| Crystal | Functional | Relative energy vs. R-3m ordering [meV/atom] |
|---|---|---|
| L10 CoPd | MEAM (force field) | -23.68 |